DFT results

Compound, Symmetry, Case, Theory, Remark, Result
Si monovacancy near the interface between SiO2 and Si(110), -, "1.0 Å into the Si from interface 1, at a site bonded to 1 O + 3 Si", HISS, one site in one model; includes a wider rearrangement of the stack; the same calculation in HSE06 missed its lab check, effective correlation energy U_eff at charge state 0 0.90 eV; effective correlation energy U_eff at charge state -1 0.64 eV
elementary step BC* → C* + B* over Ir(211), -, -, harmonic transition-state theory on rev-vdW-DF2, this method missed its lab check on barriers, "log10(k_1/s⁻¹), forward step, T = 200 °C 4.2; log10(k_1/s⁻¹), forward step, T = 300 °C 5.8; log10(k_1/s⁻¹), forward step, T = 400 °C 6.8; lg(k_rev/s⁻¹) at 300 °C, site-normalised, unit coverages 3.2"
polar orthorhombic Hf0.5Zr0.5O2 (space group 29) with cation-site Mg at 3.12% and compensating O vacancies on 1.56% of the O sublattice, -, "(001) film at +1% biaxial strain, one quasi-random Zr16Hf15MgO63 cell, single domain, axis 1 the long one and 3 along the polarization as counted from fluorite", r2SCAN, not checked against measurements, C11 293 GPa; C22 375 GPa; C33 373 GPa; C23 116 GPa; C13 83 GPa; C12 100 GPa
gas-phase reaction ZrCp2(NEtMe)2 → ZrCp2(NEtMe) + NEtMe, -, -, PBE0-D3(BJ), not checked against measurements, BDE at 298 K 273.6 kJ/mol; molar reaction entropy Δ_rS_m at 298 K and 1 bar 227 J/(mol K)
MgCl2(10-14), -, "reaction Mg(TMEDA)* + 2 Cl* → Mg vacancy + MgCl2(TMEDA)(g) (TMEDA = tetramethylethylenediamine) at a top Mg atom (originally bonded to 5 Cl), 1.56 nm² cell", r2SCAN+rVV10, not checked against measurements, ΔE_des of the etch product 2.61 eV
(10-14) facet of NiCl2, -, "reaction Ni* + 2 Cl* + CH4(g) → Ni vacancy + NiCl(CH3)(g) + HCl(g) at a top Ni atom (originally bonded to 5 Cl), 1.44 nm² cell", RPBE//r2SCAN+rVV10, r2SCAN+rVV10 missed its lab check on which materials etch; its electronic state is in doubt, overall reaction energy per atom removed 3.19 eV
amorphous In-Zn-O with In:Zn = 1:3, -, "O atom (bonded to 1 In and 3 Zn; 2.87 Å from the defect) at an O vacancy (charge +2; the missing O was bonded to 2 In and 2 Zn; nearest metals In at 2.1 Å, Zn at 2.6 Å, Zn at 2.6 Å, In at 2.7 Å and Zn at 3.2 Å)", r2SCAN, "not checked against measurements; a learned potential made the glass; includes a lasting rearrangement of the glass; without the cell's charged background, about 0.2 eV higher per unit of positive charge; with the core hole its sign may differ", "initial-state ΔBE(O 1s) vs. the O mean in the defect-free film -0.30 eV; ΔE_B(O 1s, initial state) with respect to the same site in the defect-free cell -0.10 eV"
the gas-phase dissociation SnMe3(OSiH3)⁻ → SnMe2(OSiH3) + CH3⁻, -, -, ωB97M-V//ωB97X-D3(BJ), not checked against measurements; the ion is at best metastable; a dipole-bound anion wouldn't show in this basis, dissociation energy D_0 2.84 eV
amorphous In-Ga-Zn oxide (In:Ga:Zn = 10:1:1), -, "In atom (bonded to 6 O; 2.82 Å from the defect) at interstitial H (charge -1; as H on metal; nearest metals In at 1.8 Å, In at 2.1 Å, In at 2.8 Å, In at 2.8 Å and In at 2.8 Å)", r2SCAN, "not checked against measurements; a learned potential made the glass; usually not the lowest form at this charge; without the cell's charged background, about 0.2 eV higher per unit of positive charge; with the core hole its sign may differ", "initial-state ΔBE(In 1s) vs. the In mean in the defect-free film -0.61 eV; ΔE_B(In 1s, initial state) with respect to the same site in the defect-free cell -0.06 eV"
SiH2Br2(ads) → SiH2Br(ads) + Br(ads) on hexagonal MoSi2(10-11) (Si termination), -, -, r2SCAN+rVV10//rev-vdW-DF2, not checked against measurements; the surface itself rearranges, "reaction energy relative to isolated adsorbed species, without coadsorbate interactions -1.08 eV"
gas-phase dissociation RhCp(SMe2) → RhCp + Me2S, -, -, B2GP-PLYP-D3(BJ)//ωB97X-D3(BJ), not checked against measurements; a ground state's spin is unsure, D_0 1.44 eV
"V_S–V_S (adjacent, opposite faces) in free-standing 1T-ZrS2 monolayer", -, -, dielectric-dependent range-separated hybrid r2SCAN, "a shallow level, mostly set by the cell's size; depends on the cell's size; the same atoms are lower as another defect; such values missed their lab check", transition level ε(+/0) measured from the VBM 2.19 eV; transition level ε(+/0) measured down from the CBM 0.67 eV; vacuum-aligned ε(+1/0) -5.32 eV
wurtzite-structure AlN containing 4.17 at.% calcium and 4.17 at.% hafnium relative to total cations, -, "stress-free, one quasi-random Al44Ca2Hf2N48 cell, single domain", HSE06, the same calculation in r2SCAN+rVV10 missed its lab check, "d33 7.6 pm/V; d31 -3.0 pm/V; d15 -2.9 pm/V; effective piezoelectric coefficient d33,f of a clamped film along c 5.39 pm/V"
sapphire (alumina), -, "Zn_Al defect, charge -1, no free-carrier scattering, 1e20 defects/cm³, 300 K, relaxation-time approximation", r2SCAN + T-matrix and Boltzmann transport, this method missed its lab check on dopants that give free carriers; the defect's scattering is probably a little low, phonon frequency at 50% cumulative lattice thermal conductivity 4.2 THz; mean free path below which phonons carry 50% of the heat 46 nm
adlayer of ZrCp on Si-terminated ZrSi2(021) (axes c < a < b), -, 1.53 nm² cell, RPBE//rev-vdW-DF2, "not checked against measurements; at best metastable in rev-vdW-DF2; a forced packing, past saturation", "adsorbate formation energy averaged over the layer, 6.6 nm⁻², with chemical potentials set by Zr(s), CH4(g) and H2(g) 6.95 eV"
CO adsorbed on the clean Mo(110) surface, -, "coverage 0.89 per nm², intact", r2SCAN+rVV10, -, "substrate deformation energy E_def,sub 0.18 eV; energy cost of distorting the adsorbate from its free geometry to its adsorbed geometry 0.88 eV; interaction energy of the deformed adsorbate and surface -3.25 eV; nonlocal dispersion component of E_ads -0.19 eV; change in zero-point energy upon adsorption 0.05 eV; ω_max of the adsorbate (harmonic) 1379 cm^-1"
"fluorinated β-Ga2O3(010), with 11.6 F per nm²", -, "reaction Ga(Me2amd)2* + F* → Ga vacancy + GaF(Me2amd)2(g) (Me2amd = N,N'-dimethylacetamidinate) at a top Ga atom (originally bonded to 3 F and 2 O), 1.37 nm² cell", HSE06-D3(BJ)//r2SCAN+rVV10, "not checked against measurements; a state may be metastable; the surface is metastable, as it has a lower form", ΔE_des of the etch product 5.10 eV
HfZrO4 (HZO), "Pc, no. 7", "Mn_Hf defect, net spin 4 μB at charge -1 and 5 μB at charge -2", HSE06, "from an extrapolated curve; such barriers missed their lab check, and real ones can be far lower", "classical electron-capture energy barrier from the crossing of the configuration-coordinate curves, initial charge -1 0.33 eV"
splitting of chemisorbed SiH2I2 into adsorbed SiHI2 and a hydrogen adatom on Si-terminated NiSi2(111), -, -, harmonic transition-state theory on rev-vdW-DF2, this method missed its lab check on barriers, "log10(k_1/s⁻¹), forward step, T = 200 °C 7.0; log10(k_1/s⁻¹), forward step, T = 300 °C 8.0; log10(k_1/s⁻¹), forward step, T = 400 °C 8.8; lg(k_rev/s⁻¹) at 300 °C, site-normalised, unit coverages 0.5; base-10 logarithm of the reactive sticking coefficient at 300 °C -4.4"
a-In–Ga–Zn–O with cation ratio In:Ga:Zn = 4:1:1, -, "In atom (bonded to 6 O; to 5 O without the defect; 3.98 Å from the defect) at an O vacancy holding two H (charge 0; as two H on metals; the missing O was bonded to 4 In; nearest metals In at 2.2 Å, In at 2.2 Å, In at 2.2 Å, In at 2.3 Å and In at 3.7 Å)", r2SCAN, not checked against measurements; a learned potential made the glass; includes a lasting rearrangement of the glass; with the core hole its sign may differ, "initial-state ΔBE(In 1s) vs. the In mean in the defect-free film -0.04 eV; ΔE_B(In 1s, initial state) with respect to the same site in the defect-free cell -0.18 eV"
c-indium oxide, -, "substitutional vanadium impurity at the In site, on the In site with 6 O neighbours at a mean 2.19 Å, net spin 0 μB at charge +2 and 1 μB at charge +1", HISS, -, "ΔQ (+2/+1) 2.75 amu^½ Å; max. atomic displacement, +2/+1 0.15 Å"
gaseous Se(tBu)Cl, -, name: (tert-butyl)chloroselenium, B2GP-PLYP-D3(BJ)//ωB97X-D3(BJ), not checked against measurements, vertical ionization potential 8.47 eV; IP_ad 8.36 eV; adiabatic EA 1.44 eV
La dopant on the Hf site at the 180° (010) domain wall in orthorhombic Pca2_1 Hf0.5Zr0.5O2, -, "with the tetragonal pattern kept and the polar layers in register, cations ordered in planes that alternate along c, charge -1, defect at (0, 0, 0) of the non-polar parent's cell, one defect per 53 Å² of wall, wall moving with oxygen staying in its cation tetrahedron", LDA on r2SCAN+rVV10 geometries, not checked against measurements, energy barrier for moving the defect-free domain wall over the same wall area 0.080 eV
an extra Li atom in hydrogenated amorphous silicon carbonitride (SiCN:H) with 39% H, -, "charge 0, mean over cells", r2SCAN, the glass is a bond-switching model; charge or spin leaves the guest in some cells, Q_Bader(Li) at the initial minimum of the migration path 0.89 e; total spin magnetic moment at the initial NEB endpoint 1 Bohr magnetons; Li nearest-neighbor distance before migration 1.98 Å; distortion energy of the amorphous matrix in the initial state of migration 2.62 eV
reaction AlH(N(CH3)3)* → Al(N(CH3)3)* + H* on Al-terminated θ-CuAl2(001), -, -, r2SCAN+rVV10//rev-vdW-DF2, the same calculation in rev-vdW-DF2 missed its lab check; the surface itself rearranges, barrier height from the adsorbed reactant to the transition state 0.51 eV
monoclinic zirconia, -, "(v_O + v_Zr) complex, charge -1, spin 1/2, on the O site with 3 Zr at a mean 2.09 Å, about C1 symmetry, nucleus: O with 4 Zr at 2.16 to 2.29 Å, 2.76 Å from the atom with the most spin", PBEsol on HSE06 geometries, this charge is never the stable one, ¹⁷O A_iso -3.72 MHz; electron–nuclear dipolar coupling constant T for ¹⁷O (A∥ = A_iso + 2T) -4.37 MHz; oxygen-17 quadrupole coupling constant (QCC) -0.87 MHz; site spin magnetisation (Voronoi-cell integration) 0.025 electrons
"stepped Si(001)-2x1:H surface, SB steps, rebonded edge structure", -, "reaction Ge2H6(g) + H* → GeH3* + GeH4(g) (exchange with a surface group; the molecule's Ge atom gives one of its own H atoms to the leaving group, and takes the surface's) at a surface Si atom that is rebonded to a step, 4.73 nm² cell", RPBE//r2SCAN+rVV10, not checked against measurements; the saddle covers only part of the step, forward reaction barrier from the adsorbed state 1.40 eV; transition-state energy relative to the separated reactants 1.66 eV; reverse barrier from the adsorbed products 1.49 eV; overall energy barrier including desorption (largest rise from any state to a later one) 1.66 eV
rearranged form of amorphous SiO2 with OH, -, "recoil ejection of H from the surface, kick along the outward normal to the H atom, which has 1 H-O bond to the surface and is outermost, 1.45 nm² cell at 0 K", r2SCAN+rVV10 on r2SCAN geometries, not checked against measurements; a learned potential made the glass, energy required to fully detach neutral H without re-optimisation of any atomic positions 5.50 eV
Si2N2O (amorphous), -, "reaction Si-N + HF → Si-F + H-N of one molecule with one Si-N bond, mean over 3 typical bonds", r2SCAN on r2SCAN+rVV10 geometries, "barely checked against measurements; a learned potential made the glass; probably about 0.2 eV too low, to judge by coupled cluster on molecules; many such bonds gave no path; at some sites the attacked bond doesn't fully break", E(TS) − E(free molecule) − E(empty glass) 1.59 eV; reaction barrier measured from the molecule's most stable state beside the bond 1.86 eV
the gas-phase ligand exchange Nb(CH3)3Cl2 + SiH2Cl2 → Nb(CH3)2Cl3 + SiH2ClCH3, -, -, transition-state theory with Eckart tunneling on ωB97M-V//ωB97X-D3(BJ), not checked against measurements, base-10 logarithm of the limiting high-pressure rate constant k_∞ in cm³ molecule⁻¹ s⁻¹ at 100 °C -36.1; base-10 logarithm of the limiting high-pressure rate constant k_∞ in cm³ molecule⁻¹ s⁻¹ at 200 °C -31.7; base-10 logarithm of the limiting high-pressure rate constant k_∞ in cm³ molecule⁻¹ s⁻¹ at 300 °C -28.8; base-10 logarithm of the limiting high-pressure rate constant k_∞ in cm³ molecule⁻¹ s⁻¹ at 400 °C -26.7
an adatom of Cr on free-standing monolayer h-BN, -, -, HSE06, a further charge may be stable, q at E_F = E_VBM + E_g/2 0.00 e; most positive thermodynamically stable charge 1 e; lower end of the range of stable charges 0.00 e
a-InGaZnO4, -, "In atom (with a share of the trapped electrons; neighbours O at 2.21, 2.22, 2.22 and 2.25 Å; H at 1.97 Å; nearest metal In at 2.87 Å; 1.97 Å from the defect) at an O vacancy holding one H (charge -1; as H on metal; the missing O was bonded to 2 In and 1 Zn; nearest metals In at 2.0 Å, In at 2.1 Å, Zn at 2.4 Å, Ga at 2.8 Å and Ga at 2.9 Å)", HSE06 on r2SCAN geometries, "such values missed their lab check, which had only other elements; a learned potential made the glass; metals trap two of the electrons, and in HSE06 such forms are almost never as stable as charge +1; the sign means little, as η is near 1", indium-115 quadrupolar coupling C_Q -84 MHz; quadrupolar asymmetry 0.96